Relaxed structures from a DFT study of an O vacancy near the interface of amorphous SiO2 on β-Ga2O3(010)

They can include metastable forms and reference structures, such as a clean host or a free molecule. Learned potentials proposed many of the starting structures, and made any amorphous part.

A periodic cell (Ga64O175Si40, charge +2), relaxed in r2SCAN:
279
Lattice="12.2476 0 0 -2.7362 11.2917 0 0 0 24.9266" pbc="T T T"
O 1.219 3.074 0.158
O 8.749 5.114 0.365
O 9.932 2.716 0.455
Ga 6.726 5.089 0.531
Ga 9.78 6.712 0.465
O 7.635 10.488 0.549
Ga 0.213 4.523 0.562
Ga 4.113 0.913 0.662
O 6.1 1.34 0.824
O 5.245 4.176 0.8
O 4.593 7.022 0.806
O 8.396 8.047 0.776
O 3.97 9.596 0.798
O 1.117 6.082 0.897
O 2.226 0.643 1.024
O 0.58 8.795 0.992
Ga 5.559 10.365 0.975
Ga -2.144 11.182 0.979
Ga 2.883 6.381 1.216
O -1.503 6.808 2.05
O -0.74 4.121 2.155
Ga 0.407 7.442 2.195
Ga 2.877 9.52 2.213
O -2.233 9.768 2.187
O 0 1.156 2.304
Ga 4.455 3.815 2.324
O 6.927 5.891 2.297
Ga 7.079 1.52 2.4
Ga 1.871 1.77 2.447
O 3.776 2.111 2.388
O 7.818 3.214 2.402
Ga 9.736 3.377 2.381
Ga 5.654 7.201 2.411
O 6.326 8.925 2.379
O 1.779 10.94 2.366
O 8.355 0.186 2.502
O 3.139 5.105 2.52
O 2.437 7.684 2.522
Ga 8.264 9.062 2.473
Ga 0.286 4.299 3.681
Ga 7.225 4.58 3.749
Ga 9.873 6.55 3.689
Ga -1.083 9.934 3.688
Ga 11.231 0.872 3.777
O 10.001 2.233 3.836
O 1.531 2.965 3.85
O 9.232 4.804 3.757
O 0.05 8.508 3.777
O 3.956 9.627 3.837
O 2.272 0.396 3.905
Ga 4.292 0.67 3.879
O 6.105 1.303 3.931
O 5.406 3.989 3.922
O 0.866 6.048 3.857
O 4.72 6.906 3.947
O 8.59 7.863 3.853
Ga 5.774 10.204 3.923
O 7.819 10.416 3.884
Ga 2.866 6.313 3.998
O -0.718 4.036 5.21
Ga 1.784 1.694 5.343
Ga 9.701 3.43 5.334
O -1.455 6.729 5.289
Ga 0.363 7.364 5.314
O -2.059 9.688 5.285
O -0.049 1.078 5.351
Ga 7.123 1.425 5.435
O 3.762 1.966 5.415
O 7.748 3.172 5.4
Ga 4.384 3.734 5.442
O 7.013 5.684 5.376
O 2.358 7.618 5.432
O 6.333 8.813 5.408
Ga 8.346 9.077 5.364
Ga 2.984 9.388 5.356
O 1.732 10.725 5.418
O 8.349 0.062 5.457
O 3.121 5.085 5.476
Ga 5.763 7.024 5.455
Ga 0.329 4.221 6.659
O 9.262 4.708 6.822
Ga 9.774 6.491 6.803
O 8.569 7.873 6.843
Ga -1.066 9.844 6.823
O 2.288 0.318 6.915
Ga 4.264 0.592 6.929
Ga 11.201 0.829 6.862
O 6.076 1.189 6.939
O 10.022 2.222 6.858
O 1.542 2.841 6.863
Ga 7.228 4.452 6.865
O 0.907 5.988 6.898
Ga 2.87 6.293 6.941
O 0.147 8.48 6.896
O 3.969 9.54 6.929
Ga 5.816 10.115 6.902
O 7.832 10.374 6.89
O 5.331 3.924 7.032
O 4.741 6.8 6.995
Ga 1.759 1.558 8.319
Ga 9.911 3.388 8.312
O -0.489 4.038 8.292
Ga 8.347 9.076 8.332
O 8.329 0.039 8.43
O -0.061 0.957 8.416
O 7.755 3.062 8.376
O 7.085 5.66 8.38
O -1.482 6.657 8.365
Ga 0.336 7.274 8.408
O 2.368 7.574 8.449
O 6.344 8.796 8.443
O -2.055 9.615 8.373
Ga 7.054 1.357 8.474
O 3.736 1.936 8.517
Ga 5.828 6.992 8.493
Ga 2.974 9.357 8.465
O 1.737 10.714 8.53
Ga 4.388 3.711 8.633
O 2.891 4.908 8.557
Ga 1.064 4.316 9.277
O 9.303 4.622 9.608
Ga 7.341 4.338 9.821
O 8.562 7.797 9.786
O 1.391 2.662 9.858
Ga 9.746 6.401 9.86
Ga -1.093 9.699 9.933
Ga 5.815 10.135 9.869
O 7.815 10.393 9.9
O 2.255 0.172 9.985
Ga 4.214 0.653 10.03
Ga 11.243 0.81 9.997
O 6.041 1.217 10.029
O 10.313 2.358 10.008
O 0.911 5.968 9.972
Ga 2.889 6.404 10.025
O 4.753 6.821 9.967
O -0.09 8.209 10.035
O 3.961 9.582 10.007
O 5.495 4.066 10.091
Ga 1.754 1.571 11.318
Ga 9.763 3.644 11.274
O 3.404 5.018 11.326
Ga 5.255 5.668 11.34
O 7.181 5.708 11.307
Ga 8.138 8.777 11.3
O 7.978 3.163 11.365
O 2.383 7.569 11.432
O 9.917 9.567 11.387
O 8.234 0.178 11.463
Ga 7.044 1.603 11.541
O 3.578 1.85 11.47
Ga 0.571 7.139 11.644
Ga 3.066 9.243 11.617
O 6.331 9.169 11.569
O 0.04 0.801 11.66
O 9.784 5.719 11.681
O 1.576 10.371 11.798
Ga 3.411 3.495 12.236
Si 8.335 6.127 12.432
Si -2.259 10.726 12.516
O 1.564 3.117 12.594
O 0.341 5.54 12.614
Si 5.577 10.24 12.58
O 11.012 3.259 12.75
O 8.313 7.68 12.733
O -0.072 8.454 12.73
O 5.949 1.556 12.949
O -0.72 11.038 12.896
O 4.159 9.662 12.989
Si 0.53 9.91 12.998
Si 0.321 4.063 13.119
O 5.068 6.252 13.071
O 4.636 3.75 13.709
O 8.281 5.228 13.747
O 9.007 10.354 13.701
O 6.43 10.798 13.81
Si 5.723 2.491 14.201
Si 4.576 5.401 14.314
Si 10.907 2.8 14.45
O 1.076 9.948 14.509
Si 7.803 10.937 14.631
O 7.09 3.142 14.7
O 0.048 3.618 14.682
O 10.919 1.229 14.763
O 3.024 5.513 14.801
Si 8.231 4.228 14.997
O 9.63 3.443 15.108
O 4.993 1.753 15.4
O 5.616 5.488 15.511
O 1.317 7.468 15.601
Si 1.269 9.09 15.875
O 7.661 10.063 15.956
Si 2.36 6.305 16.091
O 7.987 4.996 16.376
O 7.135 7.458 16.391
O 2.687 9.529 16.499
Si 6.689 5.935 16.647
O 5.204 9.224 16.551
O 3.641 7.08 16.725
Si 6.773 8.979 16.795
Si 4.617 2.003 16.948
O 0.153 9.479 16.974
O 3.091 1.503 17.058
O 1.673 5.242 17.121
Si 3.844 8.636 17.172
O 4.741 3.579 17.34
O 5.587 1.179 17.943
O 6.125 5.625 18.128
O 0.824 1.907 18.339
O 10.541 2.136 18.372
O 7.001 9.128 18.361
Si 2.343 1.408 18.487
O 7.993 2.002 18.494
O 8.825 10.979 18.488
Si 0.003 9.688 18.584
Si 5.289 4.348 18.684
O -0.499 5.371 18.74
Si 1.113 5.469 18.66
O 3.736 8.614 18.789
Si 11.752 1.234 18.945
O 1.605 6.978 18.929
O -1.146 8.664 19.037
O -0.446 11.179 18.971
Si 6.529 1.741 19.145
Si 9.271 2.673 19.219
O 9.406 4.279 19.321
O 1.366 9.464 19.425
Si 7.876 9.991 19.378
O 3.144 2.349 19.516
O 6.093 3.254 19.564
Si 2.379 8.217 19.601
O 4.113 4.825 19.675
O 1.631 4.46 19.824
Si 10.576 5.263 19.859
O 9.861 6.671 20.12
Si 3.025 3.772 20.296
Si 10.154 8.237 20.256
O 8.742 8.982 20.259
O 6.454 0.725 20.386
O 6.932 10.844 20.369
O 11.667 1.2 20.577
O 9.263 2.122 20.743
O 2.666 7.816 21.122
Si 10.173 0.863 21.206
O -0.995 4.829 21.282
O -1.401 8.643 21.66
Si 5.758 0.383 21.817
O 4.246 0.941 21.818
O 3.255 3.424 21.86
O 3.226 10.105 22.143
Si 2.855 8.582 22.529
O 10.063 0.606 22.748
Si 11.105 4.208 22.748
Si 3.452 2.024 22.755
O -0.243 2.873 22.859
O 9.523 3.822 22.948
O 6.557 1.212 22.953
O 1.929 1.457 22.962
Si -1.879 8.73 23.184
O 4.069 7.738 23.256
O 1.505 8.444 23.415
O 8.817 9.306 23.362
Si 0.774 2.097 23.85
O 10.338 7.269 23.816
O -0.88 9.711 24.003
O -0.856 5.019 24.126
O 6.378 6.266 24.064
O 4.087 2.221 24.2
Si 5.288 7.424 24.237
O 6.215 8.81 24.316
Si 7.011 1.564 24.415
O 7.489 3.145 24.408
Si 9.005 3.72 24.447
O 1.547 10.788 24.449
O -0.14 0.861 24.497
Ga 10.206 0.943 24.483
Si 0.713 9.446 24.462
Si 7.803 9.093 24.573
O 8.334 0.646 24.786

A periodic cell (Ga64O175Si40), relaxed in r2SCAN:
279
Lattice="12.2476 0 0 -2.7362 11.2917 0 0 0 24.9266" pbc="T T T"
O 1.223 3.101 0.169
O 8.745 5.128 0.356
Ga 9.804 6.713 0.45
O 9.943 2.723 0.463
Ga 6.735 5.115 0.539
O 7.658 10.5 0.541
Ga 0.215 4.533 0.636
Ga 4.108 0.917 0.685
O 6.108 1.347 0.83
O 5.255 4.19 0.773
O 4.597 7.04 0.799
O 8.416 8.055 0.762
O 3.963 9.616 0.789
O 1.119 6.105 0.889
O 2.213 0.665 1.018
O 0.557 8.795 0.998
Ga 5.562 10.363 0.988
Ga -2.158 11.204 0.999
Ga 2.881 6.405 1.22
O -1.5 6.808 2.039
O -0.719 4.123 2.225
Ga 0.409 7.446 2.222
Ga 2.884 9.54 2.221
O -2.225 9.777 2.186
O -0.012 1.174 2.303
Ga 4.459 3.832 2.299
O 6.937 5.903 2.291
O 6.332 8.937 2.347
Ga 7.089 1.534 2.41
O 3.771 2.13 2.365
O 7.834 3.224 2.384
Ga 9.752 3.397 2.408
Ga 5.663 7.21 2.41
O 1.776 10.959 2.357
O 8.361 0.194 2.5
Ga 1.866 1.781 2.463
O 3.15 5.126 2.508
O 2.434 7.706 2.518
Ga 8.273 9.076 2.472
O 9.248 4.816 3.747
Ga 9.876 6.565 3.69
Ga -1.08 9.937 3.706
Ga 11.234 0.881 3.788
O 10.021 2.253 3.849
Ga 0.267 4.3 3.811
Ga 7.242 4.571 3.762
O 8.594 7.877 3.842
O 0.037 8.502 3.789
O 3.953 9.641 3.828
O 2.264 0.404 3.889
Ga 4.287 0.679 3.888
O 6.107 1.309 3.927
O 1.521 2.967 3.862
O 5.416 3.995 3.886
O 0.858 6.054 3.851
O 4.724 6.926 3.932
Ga 5.777 10.212 3.933
O 7.823 10.429 3.862
Ga 2.865 6.325 4.009
O 7.027 5.701 5.348
O -1.471 6.722 5.292
O -2.056 9.7 5.292
O 8.346 0.069 5.446
O -0.057 1.081 5.353
Ga 7.13 1.442 5.437
Ga 1.771 1.703 5.363
O 3.757 1.976 5.38
O 7.757 3.188 5.351
Ga 9.727 3.432 5.37
Ga 4.39 3.741 5.41
O -0.695 4.039 5.362
O 3.141 5.096 5.447
Ga 5.783 7.045 5.438
Ga 0.358 7.341 5.357
O 2.349 7.618 5.418
O 6.344 8.835 5.365
Ga 8.355 9.094 5.372
Ga 2.971 9.385 5.351
O 1.719 10.727 5.396
O 9.965 2.186 6.834
O 9.225 4.71 6.834
Ga 9.766 6.49 6.82
O 8.558 7.87 6.826
Ga -1.058 9.859 6.843
O 2.272 0.347 6.894
Ga 4.249 0.601 6.922
Ga 11.194 0.84 6.874
O 6.076 1.176 6.921
O 1.534 2.868 6.852
Ga 0.306 4.224 6.92
Ga 7.219 4.47 6.855
O 0.883 5.981 6.894
O 0.107 8.454 6.91
O 3.959 9.546 6.906
Ga 5.809 10.115 6.901
O 7.835 10.379 6.875
O 5.372 3.898 6.964
Ga 2.905 6.254 6.97
O 4.774 6.842 6.955
Ga 1.764 1.678 8.316
O 7.728 3.07 8.328
Ga 9.759 3.331 8.321
Ga 8.334 9.058 8.334
O 8.326 0.037 8.408
O -0.035 0.971 8.402
O -0.672 3.94 8.442
O 7.082 5.661 8.383
O -1.52 6.608 8.391
Ga 0.341 7.182 8.434
O 2.341 7.559 8.411
O 6.331 8.804 8.396
Ga 2.942 9.318 8.435
O -2.072 9.614 8.372
Ga 7.05 1.351 8.464
O 3.751 1.942 8.453
O 3.134 5.05 8.45
Ga 5.809 6.993 8.494
O 1.701 10.679 8.465
Ga 4.412 3.733 8.582
O 1.435 2.741 9.835
O 9.269 4.54 9.766
O 8.522 7.782 9.766
Ga 5.791 10.126 9.846
O 10.093 2.104 9.863
Ga 7.278 4.35 9.851
O 0.873 5.866 9.919
Ga 9.709 6.366 9.901
Ga -1.092 9.684 9.928
O 7.812 10.349 9.885
O 2.264 0.156 9.97
Ga 4.198 0.606 9.963
Ga 11.269 0.741 9.967
O 6.011 1.145 9.978
Ga 2.857 6.246 9.953
O 4.76 6.888 9.977
O -0.087 8.199 10.006
O 3.939 9.6 9.952
Ga 0.158 4.104 10.13
O 5.451 4.08 10.068
O 7.741 3.082 11.222
Ga 9.575 3.227 11.243
Ga 1.808 1.613 11.27
O 2.387 7.543 11.299
Ga 8.123 8.768 11.286
O 3.662 1.82 11.377
O 3.482 5.089 11.38
O 7.193 5.716 11.376
Ga 5.275 5.818 11.388
O 9.907 9.579 11.384
O 8.165 0.117 11.469
Ga 6.932 1.5 11.54
O 6.287 9.13 11.493
O 0.068 0.827 11.614
Ga 0.589 7.15 11.597
Ga 3.072 9.189 11.554
O 9.825 6.042 11.711
O 1.616 10.368 11.773
Ga 3.565 3.479 12.107
Si 8.376 6.223 12.47
Si -2.239 10.761 12.493
O 1.766 3.123 12.558
Si 0.412 4.119 12.618
Si 5.555 10.163 12.559
O 0.604 5.685 12.737
O -0.047 8.484 12.69
O 9.843 2.38 12.797
O 8.163 7.769 12.802
O -0.691 11.061 12.861
O 5.917 1.504 13.008
O 4.14 9.568 12.966
Si 0.554 9.929 12.96
O 5.08 6.34 13.144
O 4.704 3.781 13.665
O 9.055 10.421 13.707
O 8.387 5.307 13.789
O 6.445 10.643 13.792
O -0.327 3.445 13.894
Si 5.774 2.535 14.192
Si 10.575 2.606 14.205
Si 4.581 5.403 14.316
O 1.085 9.966 14.49
O 7.16 3.185 14.622
Si 7.795 10.89 14.632
O 3.038 5.494 14.827
O 10.796 1.161 14.926
Si 8.313 4.252 14.999
O 9.695 3.482 15.229
O 5.051 1.851 15.436
O 5.589 5.44 15.552
O 1.322 7.479 15.597
Si 1.278 9.102 15.845
O 7.69 9.97 15.94
Si 2.352 6.302 16.076
O 7.97 4.964 16.402
O 7.116 7.416 16.412
O 2.691 9.535 16.495
O 5.206 9.207 16.564
Si 6.677 5.894 16.659
O 3.619 7.075 16.749
Si 6.777 8.941 16.788
Si 4.631 2.045 16.967
O 0.165 9.493 16.958
O 3.112 1.517 17.064
O 1.641 5.258 17.122
Si 3.838 8.631 17.17
O 4.708 3.605 17.409
O 5.592 1.212 17.969
O 6.129 5.627 18.165
O 0.829 1.92 18.334
O 10.548 2.191 18.406
O 7.007 9.116 18.359
Si 2.347 1.42 18.481
O 7.994 2.037 18.534
O 8.796 11.013 18.458
Si 0.008 9.701 18.561
Si 5.284 4.369 18.734
Si 1.101 5.48 18.662
O -0.511 5.391 18.775
O 3.73 8.624 18.792
Si 11.748 1.258 18.935
O 1.596 6.984 18.949
O -1.142 8.676 19.019
O -0.447 11.188 18.959
Si 6.529 1.766 19.173
Si 9.275 2.705 19.254
O 9.398 4.309 19.391
O 1.361 9.476 19.422
Si 7.867 10.014 19.354
O 3.132 2.356 19.532
O 6.085 3.269 19.615
Si 2.374 8.229 19.602
O 4.108 4.844 19.728
O 1.623 4.464 19.823
Si 10.573 5.298 19.901
O 9.85 6.708 20.133
Si 10.159 8.273 20.246
O 8.758 9.036 20.249
Si 3.011 3.778 20.312
O 6.455 0.735 20.404
O 6.925 10.861 20.355
O 11.679 1.194 20.571
O 9.278 2.134 20.772
O 2.658 7.835 21.127
Si 10.187 0.865 21.208
O -0.99 4.899 21.334
O -1.389 8.675 21.647
Si 5.751 0.395 21.831
O 4.239 0.952 21.825
O 3.237 3.43 21.876
O 3.22 10.117 22.15
Si 2.856 8.593 22.537
O 10.086 0.598 22.749
Si 3.444 2.029 22.771
Si 11.111 4.245 22.79
O -0.223 2.916 22.867
O 6.551 1.217 22.965
O 1.921 1.468 22.975
O 9.534 3.838 22.962
O 4.082 7.755 23.247
Si -1.876 8.739 23.172
O 8.82 9.313 23.347
O 1.513 8.449 23.431
O 10.332 7.268 23.783
Si 0.776 2.124 23.868
O -0.876 9.711 23.993
O 6.383 6.284 24.057
O 4.085 2.223 24.21
O -0.874 5.022 24.195
Si 5.296 7.441 24.238
O 6.225 8.826 24.312
Si 7.019 1.565 24.426
O 7.503 3.139 24.401
O -0.141 0.888 24.503
Ga 10.209 0.951 24.488
Si 9.011 3.724 24.462
Si 0.709 9.45 24.476
O 1.537 10.796 24.456
Si 7.816 9.104 24.57
O 8.342 0.64 24.78

A periodic cell (Ga64O175Si40, charge +2), relaxed in r2SCAN:
279
Lattice="12.2476 0 0 -2.7362 11.2917 0 0 0 24.9266" pbc="T T T"
O 1.195 3.058 0.155
O 8.715 5.094 0.367
O 9.897 2.683 0.463
Ga 6.701 5.086 0.537
Ga 9.76 6.687 0.458
O 7.61 10.471 0.549
Ga 0.184 4.493 0.589
Ga 4.076 0.873 0.665
O 6.075 1.312 0.81
O 5.226 4.156 0.788
O 4.562 7.007 0.805
O 8.377 8.026 0.781
O 3.946 9.578 0.794
O 1.092 6.052 0.915
O 2.188 0.623 1.044
O 0.598 8.75 0.956
Ga 5.535 10.35 0.96
Ga -2.198 11.19 1.013
Ga 2.856 6.362 1.227
O -1.527 6.79 2.05
O -0.762 4.097 2.186
Ga 0.38 7.428 2.187
Ga 2.85 9.503 2.207
O -2.259 9.754 2.192
O -0.027 1.154 2.341
Ga 4.436 3.797 2.312
O 6.897 5.878 2.307
Ga 7.056 1.51 2.383
O 3.752 2.096 2.392
O 7.8 3.203 2.409
Ga 9.715 3.351 2.4
Ga 5.623 7.189 2.419
O 6.304 8.91 2.383
O 1.746 10.921 2.359
O 8.337 0.178 2.481
Ga 1.851 1.748 2.481
O 3.128 5.093 2.533
O 2.413 7.667 2.534
Ga 8.242 9.04 2.482
Ga 0.261 4.28 3.72
Ga 9.857 6.539 3.702
Ga -1.107 9.922 3.692
Ga 11.206 0.861 3.816
Ga 7.211 4.57 3.767
O 9.212 4.795 3.775
O 0.02 8.489 3.768
O 3.939 9.62 3.827
O 2.246 0.381 3.92
Ga 4.269 0.659 3.873
O 6.085 1.292 3.916
O 9.979 2.226 3.868
O 1.511 2.951 3.882
O 5.391 3.979 3.909
O 0.846 6.03 3.88
O 8.571 7.847 3.866
Ga 5.758 10.2 3.909
O 7.8 10.403 3.887
Ga 2.843 6.304 4.01
O 4.698 6.902 3.964
O -0.739 4.035 5.257
O -1.475 6.717 5.309
Ga 0.341 7.354 5.318
O -2.079 9.671 5.288
O 8.341 0.064 5.435
O -0.078 1.078 5.388
Ga 7.108 1.423 5.417
Ga 1.758 1.68 5.387
O 3.738 1.958 5.404
O 7.731 3.172 5.409
Ga 9.682 3.429 5.367
Ga 4.356 3.725 5.41
O 6.985 5.675 5.404
O 2.336 7.612 5.445
O 6.327 8.809 5.418
Ga 8.33 9.067 5.378
Ga 2.974 9.381 5.352
O 1.713 10.71 5.402
O 3.106 5.085 5.494
Ga 5.744 7.023 5.471
Ga 0.305 4.202 6.718
Ga 9.776 6.496 6.843
Ga -1.087 9.84 6.825
O 2.254 0.309 6.905
Ga 4.239 0.579 6.91
Ga 11.182 0.853 6.915
O 6.059 1.176 6.915
O 9.997 2.243 6.896
O 1.522 2.831 6.914
Ga 7.204 4.443 6.897
O 9.222 4.723 6.865
O 0.892 5.975 6.95
O 8.554 7.867 6.872
O 0.116 8.463 6.894
O 3.976 9.535 6.913
Ga 5.82 10.133 6.89
O 7.837 10.387 6.901
O 5.306 3.921 6.993
Ga 2.852 6.295 6.959
O 4.732 6.809 7.022
O 8.344 0.069 8.393
Ga 7.04 1.359 8.446
Ga 1.756 1.52 8.393
O 3.721 1.89 8.442
O 7.682 3.089 8.39
Ga 9.835 3.402 8.366
O -0.535 4.049 8.351
O -1.501 6.66 8.425
Ga 0.324 7.298 8.43
O 6.362 8.838 8.447
Ga 8.353 9.093 8.35
O -2.063 9.623 8.385
O -0.074 0.993 8.465
Ga 4.327 3.659 8.532
O 6.973 5.622 8.464
Ga 5.83 7.048 8.505
O 2.377 7.566 8.458
Ga 2.987 9.347 8.452
O 1.714 10.665 8.481
O 2.903 4.925 8.608
Ga 0.995 4.341 9.345
O 9.208 4.635 9.676
O 8.537 7.831 9.827
O 1.446 2.72 9.913
Ga 7.196 4.35 9.896
Ga 9.697 6.403 9.912
Ga -1.073 9.738 9.937
Ga 5.833 10.196 9.857
O 2.257 0.204 9.956
Ga 4.193 0.58 9.978
O 6.04 1.12 9.989
O 10.197 2.34 9.994
Ga 2.938 6.405 10.034
O 4.786 6.983 10.003
O -0.044 8.259 10.029
O 3.981 9.637 9.978
O 7.822 10.45 9.963
Ga 11.267 0.886 10.069
O 5.353 3.828 10.088
O 0.942 5.986 10.059
O 3.697 1.842 11.338
O 7.811 3.208 11.335
Ga 9.64 3.581 11.326
Ga 8.164 8.873 11.324
O 8.268 0.212 11.416
O 2.457 7.647 11.411
O -2.316 9.678 11.399
Ga 7.018 1.57 11.49
Ga 1.857 1.838 11.495
O 3.618 5.248 11.466
O 7.022 5.792 11.487
Ga 4.193 3.548 11.646
O 6.311 9.174 11.593
Ga 3.092 9.337 11.591
O 0.151 0.953 11.676
O 9.703 5.787 11.727
Ga 5.228 6.33 11.661
Ga 0.664 7.18 11.682
O 1.579 10.413 11.771
Si 8.307 6.215 12.518
Si -2.215 10.856 12.515
Si 5.603 10.312 12.575
O 10.569 2.994 12.745
O 2.069 3.291 12.695
O -0.085 8.504 12.685
O 0.694 5.679 12.812
O 8.281 7.78 12.774
O 5.939 1.616 12.916
O -0.669 11.115 12.915
O 4.162 9.778 12.976
Si 0.533 9.95 12.968
O 4.818 6.627 13.401
O 4.895 3.911 13.503
Si 1.252 4.397 13.526
O 9.03 10.505 13.689
O 6.456 10.939 13.764
O 8.243 5.357 13.86
Si 5.863 2.61 14.149
Si 10.952 2.91 14.306
Si 4.472 5.365 14.306
O 0.189 3.63 14.489
O 1.092 9.921 14.477
O 7.326 3.074 14.605
Si 7.815 11.076 14.628
O 2.73 5.212 14.678
O 10.929 1.35 14.854
Si 8.36 4.253 15.029
O 9.857 3.704 15.195
O 5.013 2.017 15.354
O 1.184 7.38 15.521
O 5.461 5.338 15.554
Si 1.205 9.017 15.814
O 7.604 10.046 15.852
Si 2.171 6.195 16.029
O 7.073 7.38 16.294
O 7.875 4.903 16.416
O 5.152 9.079 16.409
O 3.54 6.923 16.486
O 2.634 9.381 16.452
Si 6.597 5.873 16.621
Si 6.738 8.928 16.666
Si 4.612 2.077 16.914
O 0.099 9.407 16.916
O 3.124 1.466 17.014
Si 3.813 8.464 17.034
O 1.527 5.15 17.079
O 4.609 3.62 17.409
O 5.628 1.246 17.856
O 6.023 5.664 18.122
O 6.949 9.118 18.236
O 0.851 1.837 18.308
Si 2.374 1.35 18.446
O 10.577 2.175 18.413
O 8.774 10.975 18.387
O 8.02 1.963 18.53
Si 0.02 9.62 18.533
O 3.753 8.372 18.648
Si 5.234 4.373 18.719
Si 1.039 5.372 18.657
O -0.565 5.32 18.763
Si 11.76 1.199 18.915
O 1.594 6.859 18.908
O -0.395 11.117 18.924
O -1.113 8.604 19.036
Si 6.525 1.76 19.114
Si 9.285 2.646 19.262
O 1.425 9.374 19.298
Si 7.832 9.968 19.263
O 9.348 4.253 19.392
O 3.159 2.288 19.497
O 6.109 3.281 19.528
Si 2.401 8.106 19.525
O 4.072 4.798 19.75
O 1.585 4.343 19.781
Si 10.523 5.24 19.899
O 9.82 6.655 20.127
O 8.717 8.96 20.126
Si 10.125 8.222 20.222
O 6.38 0.738 20.347
Si 2.988 3.698 20.295
O 6.909 10.803 20.294
O 11.694 1.089 20.548
O 9.309 2.071 20.776
O 2.698 7.795 21.064
Si 10.196 0.775 21.182
O -1.021 4.833 21.317
O -1.472 8.646 21.636
Si 5.72 0.37 21.79
O 4.196 0.89 21.82
O 3.185 3.356 21.861
O 3.218 10.091 22.096
Si 2.852 8.565 22.479
O 10.089 0.485 22.722
Si 3.403 1.966 22.765
Si 11.073 4.184 22.771
O 6.516 1.203 22.926
O -0.274 2.847 22.859
O 1.884 1.401 22.984
O 9.495 3.789 22.961
O 4.056 7.731 23.236
Si -1.911 8.703 23.173
O 1.492 8.431 23.351
O 8.79 9.279 23.367
O 10.307 7.236 23.799
Si 0.74 2.075 23.86
O -0.888 9.665 23.977
O 6.351 6.256 24.066
O 4.048 2.183 24.203
O -0.895 4.985 24.157
Si 5.259 7.412 24.236
O 6.189 8.796 24.326
Ga 10.169 0.911 24.449
Si 6.974 1.541 24.393
O 7.458 3.117 24.404
Si 0.703 9.411 24.426
O 1.525 10.761 24.435
O -0.182 0.854 24.52
Si 8.972 3.691 24.461
Si 7.78 9.073 24.581
O 8.301 0.615 24.742
